| Compound | Symmetry | System | Theory | DOS within ~0.2 eV of E_F [states/eV per atom] |
|---|---|---|---|---|
| La4Pb2O | I4/mmm, no. 139 | uniaxial strain ε = -3.6% along [100] | HSE | 0.736 |
| NbPt5Pd2 | I4/mmm, no. 139 | with the lattice vectors of NbPt5Cu2 | MS-PBEl | 0.833 |